* *ZnBr₂ → *ZnBr + *Br over Mo(110): harmonic transition-state theory on rev-vdW-DF2 (remark: this method missed its lab check on barriers; no saddle, as the path falls straight to the products; a reactant or product has no intact minimum) log10 of the backward rate constant in s⁻¹ (300 °C, per site at unit coverages) 6.8